Relaxed structures from a DFT study of interstitial H near the interface of amorphous Al2O3 on SnO(001)

They can include metastable forms and reference structures, such as a clean host or a free molecule. Learned potentials proposed many of the starting structures, and made any amorphous part.

A periodic cell (Al50HO123Sn48, charge +1), relaxed in r2SCAN+rVV10:
222
Lattice="10.7281 0 0 0 10.7281 0 0 0 28.4067" pbc="T T T"
Sn 9.959 4.741 1.648
Sn 7.155 7.386 1.65
Sn 1.765 2.04 1.72
Sn 7.099 1.976 1.676
Sn 4.535 4.631 1.672
Sn 9.71 10.13 1.667
Sn 1.828 7.452 1.857
Sn 4.301 10.006 1.888
O 8.558 3.377 2.702
O 5.67 0.599 2.848
O 0.317 0.751 2.833
O 3.23 6.037 2.807
O 5.917 5.964 2.813
O 8.601 6.065 2.782
O 5.717 8.641 2.841
O 0.354 8.811 2.818
O 8.342 0.715 2.944
O 3.194 3.348 2.903
O 5.872 3.279 2.922
O 0.501 3.434 2.93
O 0.566 6.125 2.908
O 8.409 8.75 2.869
O 2.98 0.673 2.979
O 3.035 8.695 3.15
Sn 7.258 4.672 3.94
Sn 9.78 2.078 3.987
Sn 1.869 4.707 4.033
Sn 9.81 7.421 3.983
Sn 7.067 10.041 4.022
Sn 4.455 2.003 4.057
Sn 4.53 7.278 4.051
Sn 1.61 10.121 4.089
Sn 1.787 1.95 6.512
Sn 7.145 1.926 6.503
Sn 4.568 4.592 6.509
Sn 9.933 4.639 6.495
Sn 1.822 7.314 6.508
Sn 7.186 7.296 6.503
Sn 4.394 9.957 6.514
Sn 9.753 9.998 6.508
O 0.372 0.617 7.623
O 5.733 0.561 7.619
O 3.206 3.262 7.642
O 8.572 3.282 7.596
O 3.234 5.945 7.618
O 8.597 5.967 7.635
O 5.764 8.611 7.624
O 0.394 8.663 7.611
O 3.048 0.581 7.687
O 8.41 0.604 7.714
O 5.888 3.245 7.724
O 0.517 3.3 7.707
O 5.921 5.928 7.677
O 0.559 5.982 7.691
O 3.087 8.624 7.747
O 8.448 8.644 7.713
Sn 4.473 1.904 8.804
Sn 9.831 1.945 8.786
Sn 1.889 4.622 8.795
Sn 7.259 4.603 8.789
Sn 4.508 7.267 8.798
Sn 9.869 7.306 8.796
Sn 1.712 9.981 8.8
Sn 7.076 9.967 8.803
Sn 9.971 4.474 11.227
Sn 1.818 1.814 11.25
Sn 7.16 1.843 11.311
Sn 4.653 4.524 11.268
Sn 1.922 7.23 11.27
Sn 7.148 7.239 11.28
Sn 4.396 9.884 11.349
Sn 9.752 9.949 11.263
O 3.282 3.153 12.335
O 8.654 5.867 12.337
O 0.39 8.555 12.347
O 0.359 0.526 12.353
O 8.62 3.184 12.385
O 0.623 5.877 12.424
O 3.297 5.853 12.378
O 3.042 0.505 12.524
O 5.728 0.509 12.453
O 8.397 0.487 12.506
O 0.58 3.185 12.454
O 5.934 3.187 12.549
O 5.983 5.865 12.476
O 5.781 8.564 12.455
O 3.085 8.536 12.599
O 8.462 8.526 12.557
Sn 9.902 7.188 13.335
Sn 1.984 4.475 13.497
Sn 4.483 1.859 13.617
Sn 9.876 1.864 13.606
Sn 7.309 4.526 13.608
Sn 1.693 9.92 13.636
Sn 7.079 9.906 13.64
Sn 4.528 7.178 13.67
O 10.482 4.57 15.59
Al 10.389 6.542 15.851
O 1.501 6.284 16.047
O 3.077 8.823 16.391
Al 1.382 4.551 16.46
O 0.079 8.214 16.648
H 4.235 1.429 16.786
O 8.939 6.055 16.903
Al 1.866 7.751 16.919
O 2.565 3.464 16.996
Al 9.543 4.386 17.071
O 8.864 0.04 17.31
O 3.604 0.864 17.26
O 0.585 1.467 17.323
Al 3.885 9.808 17.52
O 8.665 2.955 17.562
Al 9.845 9.288 17.634
Al 2.173 1.974 17.735
O 5.792 3.944 17.736
Al 9.706 1.494 17.875
O 0.3 4.709 18.022
O 8.279 8.531 17.982
O 5.635 9.445 17.989
Al 7.329 10.217 18.186
Al 7.022 2.932 18.394
Al 8.353 6.83 18.368
O 4.259 6.929 18.444
O 1.682 7.195 18.637
O 6.685 1.213 18.706
O 6.729 6.584 18.858
Al 5.575 7.911 18.954
O 2.85 9.686 18.961
Al 5.828 5.05 19.076
O 10.664 9.436 19.224
Al 0.505 5.924 19.334
O 9.564 1.249 19.599
O 2.338 1.876 19.571
O 9.459 6.192 19.577
Al 3.254 6.235 19.655
O 7.169 4.049 19.82
Al 1.512 8.612 19.896
O 7.676 10.115 19.975
Al 2.926 0.255 20.147
O 1.943 5.031 20.103
O 4.597 5.212 20.377
Al 6.44 0.761 20.491
Al 9.509 10.079 20.469
O 4.556 0.572 20.719
Al 2.148 3.317 20.696
O 5.7 8.403 20.689
O 0.545 7.272 20.785
O 3.003 7.428 20.994
Al 10.002 2.022 21.07
O 1.859 9.946 21.171
O 8.936 8.461 21.318
O 6.277 2.293 21.414
Al 9.422 6.673 21.36
O 0.638 3.024 21.483
Al 7.292 3.877 21.609
Al 7.229 8.996 21.554
O 3.601 3.183 21.712
O 10.077 0.397 21.829
O 8.891 3.145 21.847
O 7.87 5.796 21.899
Al 4.471 7.934 21.905
Al 4.667 1.829 22.006
Al 1.476 6.425 22.087
O 6.864 10.674 22.119
Al 4.352 4.857 22.188
O 10.592 5.558 22.336
O 4.992 6.492 22.705
Al 2.09 9.423 22.833
O 2.646 5.282 22.862
Al 10.134 3.896 22.955
O 6.009 4.312 22.992
O 3.86 9.21 22.977
O 6.896 8.226 23.106
Al 6.73 6.337 23.152
O 1.483 7.804 23.266
Al 7.384 0.6 23.639
Al 10.512 0.568 23.556
O 4.389 1.089 23.567
O 10.561 2.298 23.884
O 1.369 10.603 23.867
O 7.282 2.266 24.12
O 8.952 10.679 24.127
O 9.106 4.379 24.345
Al 4.668 9.957 24.39
O 3.994 3.655 24.63
Al 2.659 4.813 24.61
Al 5.853 3.342 24.688
O 6.411 10.386 24.835
O 7.139 6.606 24.856
Al 6.928 8.421 24.921
Al 1.438 7.415 24.985
Al 3.732 1.814 25.12
O 1.063 4.297 25.154
O 5.13 8.381 25.259
O 2.89 6.412 25.411
Al 8.37 2.965 25.452
O 10.652 6.705 25.48
Al 0.496 2.539 25.564
O 2.096 1.831 25.724
Al 10.069 5.014 25.71
O 3.601 10.607 25.652
O 1.428 8.896 25.83
Al 1.683 10.719 25.849
O 5.294 2.028 25.903
O 6.972 4.011 25.909
Al 9.094 10.584 25.922
O 10.687 0.588 25.953
O 8.461 8.847 26.027
Al 4.311 7.192 26.316
Al 6.317 0.733 26.449
O 8.021 1.183 26.41
O 9.858 3.303 26.442
Al 7.052 5.692 26.368
Al 9.574 7.534 26.695
O 8.758 5.951 26.869
O 5.533 6.201 27.001
O 3.418 8.228 27.441
Al 3.881 9.983 27.44
Al 1.592 8.67 27.638
O 5.537 10.469 27.589
O 2.118 10.396 27.703
O 10.66 8.146 27.894

A periodic cell (Al50HO123Sn48, net moment 1 μB), relaxed in r2SCAN+rVV10:
222
Lattice="10.7281 0 0 0 10.7281 0 0 0 28.4067" pbc="T T T"
Sn 1.769 2.024 1.732
Sn 7.105 1.952 1.692
Sn 4.559 4.612 1.688
Sn 9.978 4.715 1.66
Sn 7.162 7.359 1.666
Sn 9.699 10.108 1.682
Sn 1.834 7.434 1.855
Sn 4.297 9.992 1.896
O 8.576 3.346 2.701
O 0.311 0.731 2.83
O 5.938 5.941 2.836
O 3.25 6.025 2.796
O 8.621 6.037 2.782
O 5.71 8.619 2.835
O 0.349 8.787 2.815
O 5.665 0.578 2.857
O 3.213 3.332 2.899
O 5.89 3.257 2.94
O 0.518 3.413 2.948
O 0.586 6.102 2.913
O 8.403 8.72 2.883
O 2.974 0.656 2.984
O 8.336 0.685 2.96
O 3.031 8.681 3.146
Sn 9.787 2.053 4.004
Sn 7.28 4.645 3.96
Sn 1.89 4.691 4.045
Sn 9.819 7.395 3.996
Sn 7.061 10.014 4.04
Sn 4.458 1.984 4.074
Sn 4.532 7.261 4.062
Sn 1.605 10.099 4.098
Sn 1.792 1.923 6.528
Sn 7.141 1.891 6.531
Sn 4.611 4.563 6.537
Sn 9.972 4.606 6.517
Sn 1.839 7.285 6.529
Sn 7.194 7.258 6.532
Sn 4.377 9.926 6.545
Sn 9.733 9.963 6.52
O 5.707 0.532 7.639
O 0.351 0.587 7.608
O 3.237 3.232 7.624
O 8.6 3.241 7.577
O 3.274 5.922 7.608
O 8.636 5.932 7.631
O 0.384 8.633 7.601
O 5.749 8.572 7.629
O 3.022 0.553 7.706
O 8.386 0.56 7.722
O 0.55 3.269 7.733
O 0.601 5.949 7.713
O 5.962 5.89 7.721
O 8.437 8.608 7.726
O 5.917 3.213 7.766
O 3.073 8.599 7.774
Sn 4.466 1.876 8.838
Sn 9.834 1.905 8.803
Sn 1.926 4.59 8.822
Sn 7.308 4.563 8.819
Sn 4.516 7.235 8.834
Sn 9.885 7.279 8.818
Sn 7.061 9.929 8.837
Sn 1.687 9.953 8.82
Sn 1.782 1.798 11.307
Sn 9.987 4.414 11.259
Sn 1.935 7.175 11.33
Sn 9.662 9.91 11.33
Sn 7.187 1.846 11.391
Sn 4.722 4.478 11.36
Sn 7.2 7.135 11.371
Sn 4.372 9.842 11.417
O 8.766 3.002 12.231
O 8.804 5.911 12.189
O 0.278 0.502 12.378
O 3.328 3.121 12.356
O 3.374 5.82 12.417
O 0.346 8.525 12.355
O 0.74 5.848 12.544
O 5.742 8.515 12.506
O 5.637 0.44 12.554
O 8.301 0.408 12.578
O 2.952 0.474 12.558
O 0.654 3.159 12.573
O 6.039 5.84 12.648
O 3.037 8.508 12.65
O 5.967 3.103 12.698
O 8.415 8.477 12.653
Sn 9.913 7.124 13.352
Sn 9.838 1.878 13.634
Sn 2.057 4.437 13.565
Sn 1.613 9.89 13.647
Sn 4.427 1.795 13.701
Sn 4.521 7.153 13.745
Sn 7.01 9.849 13.709
Sn 6.783 4.477 14.125
O 10.575 4.556 15.628
Al 10.455 6.51 15.847
O 1.568 6.27 16.078
Al 1.478 4.532 16.508
O 3.112 8.825 16.457
O 0.131 8.187 16.689
O 8.983 6.04 16.907
Al 1.905 7.735 16.953
Al 9.613 4.378 17.081
O 2.756 3.589 17.191
O 8.935 0.077 17.32
O 0.581 1.83 17.324
H 4.825 3.795 17.264
O 8.609 3.019 17.579
Al 9.902 9.305 17.627
Al 3.882 9.838 17.591
O 5.625 3.966 17.801
O 3.388 0.751 17.924
Al 9.72 1.569 17.872
Al 2.216 2.081 17.88
O 8.335 8.559 17.952
O 5.669 9.434 17.982
O 0.343 4.711 18.061
Al 7.365 10.215 18.158
Al 8.396 6.859 18.347
Al 7.001 2.954 18.424
O 4.412 6.638 18.539
O 6.697 1.246 18.683
O 1.772 7.118 18.669
O 6.778 6.659 18.865
Al 5.541 7.938 18.969
Al 5.707 5.245 19.133
O 3.103 9.335 19.126
O 0.003 9.466 19.207
Al 0.511 5.927 19.36
O 9.588 1.296 19.593
O 9.465 6.2 19.581
O 2.206 1.965 19.727
O 7.05 4.137 19.748
Al 3.214 6.183 19.728
Al 3.018 0.291 19.853
Al 1.605 8.593 19.94
O 7.687 10.142 19.954
O 1.889 5.033 20.226
Al 9.546 10.099 20.448
Al 6.431 0.781 20.469
O 4.556 5.169 20.502
O 4.575 0.601 20.663
O 5.691 8.393 20.706
O 0.546 7.3 20.776
Al 2.093 3.333 20.856
O 2.997 7.391 21.049
Al 9.982 2.058 21.082
O 1.891 10.021 21.093
O 8.938 8.49 21.298
O 6.25 2.334 21.372
Al 9.407 6.703 21.353
Al 7.23 9.021 21.541
O 0.567 3.082 21.632
Al 7.235 3.925 21.569
O 10.051 0.43 21.828
O 3.565 3.184 21.83
O 8.839 3.199 21.798
O 7.829 5.828 21.866
Al 4.462 7.94 21.936
Al 4.638 1.817 21.975
Al 1.46 6.453 22.097
O 6.863 10.704 22.101
Al 4.32 4.854 22.297
O 10.553 5.616 22.352
O 4.971 6.51 22.773
Al 2.091 9.505 22.758
Al 10.092 3.931 22.942
O 2.599 5.304 22.915
O 6.016 4.335 23.01
O 3.854 9.243 22.97
O 6.901 8.251 23.098
Al 6.722 6.358 23.157
O 1.477 7.873 23.238
Al 7.381 0.611 23.632
Al 10.49 0.589 23.555
O 4.398 1.099 23.56
O 1.359 10.644 23.844
O 10.451 2.31 23.935
O 7.28 2.278 24.108
O 8.943 10.671 24.127
O 9.091 4.423 24.343
Al 4.657 9.983 24.383
O 3.992 3.699 24.633
Al 5.857 3.36 24.685
Al 2.632 4.839 24.654
O 6.405 10.404 24.828
O 7.147 6.635 24.854
Al 6.924 8.447 24.916
Al 1.426 7.466 24.953
Al 3.724 1.836 25.101
O 1.045 4.308 25.193
O 5.125 8.405 25.249
Al 8.378 2.984 25.426
O 2.865 6.451 25.419
O 10.648 6.734 25.46
Al 0.467 2.551 25.582
O 3.594 10.635 25.648
O 2.083 1.857 25.696
Al 10.06 5.04 25.713
Al 1.679 0.015 25.838
O 1.417 8.931 25.823
O 5.285 2.051 25.891
O 6.976 4.027 25.901
Al 9.088 10.599 25.924
O 10.681 0.604 25.966
O 8.453 8.867 26.033
Al 4.302 7.219 26.306
Al 6.312 0.758 26.44
O 8.016 1.2 26.4
Al 7.051 5.71 26.36
O 9.834 3.332 26.451
Al 9.574 7.556 26.686
O 8.758 5.975 26.865
O 5.521 6.215 26.976
O 3.415 8.257 27.433
Al 3.876 10.011 27.446
Al 1.59 8.692 27.628
O 5.532 10.497 27.58
O 2.113 10.421 27.698
O 10.662 8.161 27.885

A periodic cell (Al50HO123Sn48, net moment 1 μB), relaxed in r2SCAN+rVV10:
222
Lattice="10.7281 0 0 0 10.7281 0 0 0 28.4067" pbc="T T T"
Sn 7.031 1.981 1.712
Sn 4.486 4.616 1.71
Sn 9.901 4.724 1.687
Sn 7.145 7.387 1.688
Sn 9.685 10.109 1.703
Sn 1.691 2.004 1.753
Sn 1.821 7.414 1.868
Sn 4.281 9.985 1.899
O 8.478 3.38 2.751
O 5.893 5.963 2.823
O 8.576 6.065 2.839
O 0.355 8.777 2.828
O 5.617 0.601 2.891
O 0.259 0.718 2.902
O 3.114 3.31 2.916
O 3.21 5.996 2.876
O 0.545 6.092 2.929
O 5.718 8.641 2.884
O 8.408 8.752 2.929
O 2.924 0.634 2.99
O 8.287 0.714 2.955
O 5.793 3.282 2.976
O 0.422 3.402 2.97
O 3.034 8.659 3.175
Sn 9.711 2.06 4.031
Sn 7.201 4.676 3.984
Sn 9.806 7.407 4.022
Sn 4.381 1.98 4.087
Sn 1.815 4.675 4.068
Sn 4.512 7.267 4.088
Sn 7.036 10.043 4.06
Sn 1.587 10.079 4.12
Sn 1.683 1.909 6.576
Sn 7.06 1.94 6.559
Sn 4.503 4.572 6.562
Sn 9.883 4.631 6.565
Sn 1.805 7.276 6.583
Sn 7.169 7.327 6.567
Sn 4.353 9.92 6.578
Sn 9.713 9.99 6.581
O 2.972 0.536 7.727
O 0.293 0.586 7.737
O 5.655 0.565 7.672
O 8.335 0.622 7.742
O 3.109 3.216 7.67
O 8.479 3.303 7.654
O 3.204 5.9 7.711
O 5.893 5.933 7.684
O 8.567 5.985 7.702
O 0.383 8.632 7.66
O 5.752 8.615 7.7
O 5.794 3.25 7.804
O 0.423 3.268 7.776
O 0.531 5.949 7.756
O 3.076 8.579 7.823
O 8.436 8.667 7.808
Sn 7.196 4.626 8.839
Sn 4.374 1.878 8.851
Sn 9.724 1.94 8.871
Sn 1.841 4.575 8.874
Sn 4.498 7.229 8.879
Sn 9.849 7.302 8.87
Sn 1.674 9.942 8.875
Sn 7.03 10.002 8.886
Sn 9.894 4.485 11.34
Sn 1.967 7.13 11.313
Sn 9.632 9.993 11.331
Sn 1.704 1.743 11.365
Sn 6.948 1.953 11.433
Sn 4.679 4.37 11.372
Sn 7.143 7.254 11.405
Sn 4.358 9.859 11.492
O 8.713 6.005 12.328
O 0.411 8.531 12.277
O 3.325 5.729 12.435
O 2.845 0.315 12.511
O 0.196 0.512 12.486
O 8.244 0.566 12.527
O 3.276 2.985 12.497
O 0.651 5.835 12.469
O 0.456 3.155 12.566
O 8.366 3.299 12.585
O 6.033 5.764 12.575
O 5.789 8.582 12.629
O 5.566 0.644 12.684
O 3.096 8.398 12.684
O 8.486 8.629 12.678
Sn 9.954 7.241 13.372
Sn 1.969 4.414 13.574
Sn 9.717 1.874 13.715
Sn 1.588 9.797 13.677
Sn 4.5 7.086 13.775
Sn 7.043 9.98 13.771
Sn 7.359 4.711 13.934
Sn 4.185 1.68 13.997
O 5.679 3.32 14.363
H 5.546 3.506 15.317
O 10.54 4.581 15.605
Al 10.467 6.54 15.871
O 1.575 6.269 16.045
O 3.151 8.808 16.386
Al 1.438 4.537 16.509
O 0.168 8.204 16.664
O 9.011 6.077 16.91
Al 1.946 7.729 16.936
O 2.677 3.515 17.045
Al 9.591 4.399 17.083
O 8.947 0.057 17.284
O 0.622 1.655 17.269
O 8.689 2.981 17.544
O 5.887 4.044 17.575
Al 9.925 9.302 17.62
Al 3.921 9.807 17.55
Al 9.757 1.536 17.847
Al 2.245 2.023 17.796
O 3.447 0.723 17.873
O 8.362 8.552 17.949
O 5.701 9.413 17.948
O 0.344 4.706 18.037
Al 7.385 10.223 18.15
Al 7.021 2.978 18.332
O 4.413 6.679 18.446
Al 8.409 6.859 18.366
O 1.78 7.105 18.632
O 6.748 1.241 18.659
O 6.799 6.636 18.869
Al 5.576 7.907 18.939
Al 5.769 5.146 18.952
O 3.097 9.325 19.066
O 0.029 9.443 19.193
Al 0.54 5.918 19.348
O 9.639 1.259 19.569
O 9.498 6.186 19.573
O 2.238 1.948 19.658
Al 3.272 6.163 19.659
Al 3.055 0.282 19.796
O 7.103 4.082 19.753
Al 1.628 8.58 19.91
O 7.723 10.133 19.941
O 1.929 5.02 20.178
Al 6.467 0.788 20.436
O 4.608 5.141 20.385
Al 9.577 10.089 20.427
O 4.604 0.588 20.625
O 5.721 8.4 20.669
Al 2.131 3.312 20.789
O 0.582 7.287 20.756
Al 10.02 2.041 21.05
O 3.035 7.366 20.999
O 1.933 10.005 21.063
Al 9.449 6.691 21.345
O 8.973 8.478 21.282
O 6.282 2.305 21.39
Al 7.276 3.898 21.532
Al 7.259 9.011 21.51
O 0.61 3.065 21.586
O 10.088 0.415 21.808
O 3.6 3.171 21.777
O 8.88 3.169 21.792
Al 4.662 1.796 21.944
O 7.891 5.812 21.863
Al 4.494 7.932 21.881
Al 1.517 6.434 22.056
O 6.886 10.686 22.08
Al 4.375 4.846 22.188
O 10.61 5.598 22.333
O 5.018 6.496 22.694
Al 2.128 9.491 22.725
Al 10.135 3.915 22.909
O 2.663 5.292 22.872
O 3.889 9.22 22.94
O 6.046 4.326 22.98
Al 6.757 6.342 23.12
O 6.934 8.239 23.073
O 1.524 7.854 23.208
Al 10.526 0.579 23.524
O 4.419 1.08 23.534
Al 7.412 0.605 23.598
O 1.391 10.623 23.822
O 10.508 2.299 23.909
O 7.319 2.266 24.1
O 8.976 10.673 24.104
O 9.137 4.407 24.321
Al 4.694 9.974 24.34
O 4.026 3.672 24.625
Al 2.684 4.825 24.604
Al 5.891 3.35 24.652
O 7.168 6.62 24.827
O 6.441 10.393 24.806
Al 1.473 7.448 24.918
Al 6.958 8.433 24.883
Al 3.761 1.83 25.074
O 1.096 4.3 25.165
O 5.159 8.399 25.237
Al 8.415 2.982 25.404
O 2.914 6.436 25.389
O 10.696 6.723 25.444
Al 0.513 2.544 25.553
O 3.627 10.61 25.615
O 2.121 1.837 25.677
Al 10.11 5.029 25.68
Al 1.71 0.002 25.795
O 1.453 8.913 25.796
O 5.323 2.031 25.866
O 7.008 4.019 25.88
Al 9.119 10.592 25.895
O 10.716 0.587 25.952
O 8.495 8.854 26.01
Al 7.088 5.703 26.333
Al 4.343 7.202 26.286
Al 6.344 0.737 26.415
O 8.048 1.18 26.403
O 9.879 3.323 26.429
Al 9.618 7.548 26.66
O 8.795 5.971 26.842
O 5.57 6.216 26.978
O 3.444 8.235 27.422
Al 3.907 9.991 27.381
Al 1.623 8.687 27.589
O 5.549 10.498 27.576
O 2.155 10.407 27.674
O 10.704 8.147 27.875

A periodic cell (Al50HO123Sn48, charge -1), relaxed in r2SCAN+rVV10:
222
Lattice="10.7281 0 0 0 10.7281 0 0 0 28.4067" pbc="T T T"
Sn 7.001 2.045 1.749
Sn 9.836 4.796 1.729
Sn 7.077 7.429 1.73
Sn 9.625 10.194 1.741
Sn 1.654 2.127 1.784
Sn 4.431 4.71 1.75
Sn 1.74 7.532 1.9
Sn 4.23 10.09 1.931
O 8.437 3.424 2.779
O 5.584 0.667 2.906
O 0.226 0.823 2.889
O 5.82 6.028 2.883
O 3.131 6.13 2.855
O 8.503 6.111 2.874
O 0.469 6.194 2.922
O 5.639 8.71 2.865
O 8.335 8.797 2.923
O 0.285 8.877 2.865
O 2.895 0.748 2.984
O 8.257 0.756 2.977
O 5.753 3.346 2.97
O 3.075 3.431 2.951
O 0.384 3.503 2.988
O 2.968 8.789 3.152
Sn 7.139 4.729 4.046
Sn 4.343 2.076 4.131
Sn 9.677 2.135 4.078
Sn 1.753 4.789 4.109
Sn 4.433 7.369 4.121
Sn 9.73 7.484 4.068
Sn 6.981 10.1 4.096
Sn 1.536 10.2 4.152
Sn 7.122 1.918 6.529
Sn 1.761 1.955 6.535
Sn 4.546 4.589 6.54
Sn 9.911 4.631 6.53
Sn 1.811 7.31 6.538
Sn 7.176 7.277 6.533
Sn 4.382 9.952 6.535
Sn 9.741 9.992 6.529
O 8.54 3.27 7.621
O 5.756 8.6 7.64
O 0.387 8.664 7.634
O 0.348 0.619 7.65
O 3.024 0.581 7.694
O 5.711 0.553 7.654
O 8.389 0.591 7.73
O 5.858 3.236 7.743
O 0.488 3.298 7.737
O 3.176 3.262 7.665
O 3.215 5.946 7.651
O 5.902 5.916 7.705
O 0.539 5.981 7.716
O 8.578 5.954 7.675
O 8.44 8.633 7.727
O 3.081 8.625 7.77
Sn 4.441 1.899 8.848
Sn 9.8 1.935 8.832
Sn 1.862 4.618 8.849
Sn 7.231 4.588 8.841
Sn 4.495 7.267 8.841
Sn 9.853 7.305 8.842
Sn 1.697 9.984 8.836
Sn 7.059 9.958 8.841
Sn 1.915 1.721 11.188
Sn 7.257 1.732 11.232
Sn 4.727 4.402 11.21
Sn 10.061 4.365 11.178
Sn 2.02 7.098 11.207
Sn 7.247 7.115 11.199
Sn 9.871 9.855 11.168
Sn 4.514 9.775 11.255
O 0.464 0.428 12.327
O 3.352 3.049 12.345
O 8.739 5.756 12.333
O 0.493 8.462 12.301
O 5.836 0.393 12.42
O 0.66 3.089 12.447
O 8.698 3.082 12.362
O 3.378 5.727 12.378
O 0.719 5.778 12.442
O 6.067 5.756 12.441
O 5.887 8.451 12.403
O 3.151 0.394 12.464
O 8.507 0.386 12.454
O 6.014 3.071 12.5
O 3.193 8.418 12.534
O 8.56 8.423 12.495
Sn 9.993 7.106 13.28
Sn 2.062 4.362 13.476
Sn 7.385 4.41 13.548
Sn 4.579 1.727 13.573
Sn 9.955 1.744 13.557
Sn 4.633 7.079 13.6
Sn 1.801 9.81 13.554
Sn 7.19 9.793 13.573
O 10.565 4.539 15.584
Al 10.467 6.502 15.794
O 1.576 6.248 16.038
Al 1.489 4.502 16.422
O 3.146 8.786 16.444
O 0.149 8.177 16.658
O 9.001 6.036 16.874
Al 1.919 7.71 16.913
Al 9.624 4.372 17.048
O 2.768 3.567 17.136
O 8.948 0.068 17.3
O 0.593 1.806 17.301
H 4.798 3.757 17.28
O 8.623 3.011 17.557
Al 9.919 9.294 17.596
Al 3.897 9.821 17.564
Al 2.228 2.066 17.844
O 5.627 3.955 17.766
O 3.401 0.735 17.894
Al 9.732 1.56 17.852
O 8.352 8.549 17.929
O 0.36 4.69 18.017
O 5.687 9.424 17.958
Al 7.382 10.203 18.134
Al 8.413 6.848 18.313
Al 7.01 2.944 18.392
O 4.429 6.623 18.515
O 1.788 7.104 18.637
O 6.709 1.237 18.658
O 6.794 6.646 18.834
Al 5.557 7.926 18.941
Al 5.718 5.234 19.105
O 3.12 9.324 19.103
O 0.017 9.454 19.18
Al 0.528 5.905 19.317
O 9.482 6.184 19.546
O 9.605 1.282 19.574
O 2.223 1.955 19.694
O 7.058 4.124 19.718
Al 3.226 6.172 19.702
Al 3.03 0.278 19.825
Al 1.618 8.578 19.91
O 7.701 10.133 19.93
O 1.904 5.016 20.187
Al 6.442 0.771 20.444
Al 9.561 10.088 20.424
O 4.567 5.155 20.474
O 4.586 0.591 20.636
O 0.56 7.285 20.745
O 5.704 8.381 20.679
Al 2.103 3.32 20.824
O 3.009 7.38 21.022
Al 9.994 2.04 21.068
O 1.903 10.007 21.065
O 6.258 2.324 21.344
Al 9.42 6.688 21.319
O 8.949 8.475 21.269
Al 7.244 3.913 21.542
Al 7.241 9.01 21.517
O 0.578 3.072 21.6
O 10.062 0.412 21.812
O 3.574 3.172 21.8
O 8.849 3.189 21.768
O 7.838 5.817 21.833
Al 4.474 7.933 21.912
Al 4.647 1.805 21.952
Al 1.466 6.446 22.076
O 6.872 10.694 22.074
Al 4.327 4.842 22.271
O 10.562 5.604 22.322
O 4.98 6.498 22.74
Al 2.1 9.495 22.733
Al 10.101 3.92 22.917
O 2.608 5.296 22.887
O 3.863 9.234 22.946
O 6.024 4.324 22.979
Al 6.73 6.344 23.13
O 6.906 8.239 23.07
O 1.484 7.863 23.218
O 4.401 1.092 23.535
Al 7.379 0.596 23.612
Al 10.496 0.572 23.551
O 1.371 10.633 23.815
O 10.458 2.301 23.899
O 7.282 2.267 24.077
O 8.94 10.655 24.1
O 9.091 4.412 24.309
Al 4.652 9.967 24.377
O 3.997 3.691 24.603
Al 2.639 4.834 24.631
Al 5.858 3.347 24.66
O 7.145 6.621 24.825
O 6.401 10.391 24.802
Al 1.428 7.462 24.94
Al 6.918 8.433 24.893
Al 3.728 1.818 25.082
O 1.045 4.303 25.15
O 5.119 8.388 25.223
Al 8.378 2.971 25.4
O 2.866 6.444 25.401
O 10.645 6.728 25.427
Al 0.472 2.546 25.548
O 3.599 10.636 25.636
O 2.084 1.852 25.668
Al 10.055 5.035 25.683
Al 1.69 0.005 25.829
O 1.433 8.923 25.809
O 10.682 0.591 25.909
O 5.291 2.041 25.864
O 6.979 4.017 25.869
Al 9.087 10.582 25.902
O 8.442 8.853 25.998
Al 7.046 5.699 26.337
Al 4.295 7.22 26.303
Al 6.313 0.747 26.426
O 8.018 1.19 26.367
O 9.838 3.323 26.415
Al 9.564 7.547 26.657
O 8.756 5.963 26.824
O 5.517 6.202 26.941
O 3.414 8.258 27.434
Al 3.873 10.015 27.484
Al 1.58 8.694 27.638
O 5.541 10.472 27.55
O 2.103 10.427 27.673
O 10.641 8.181 27.837
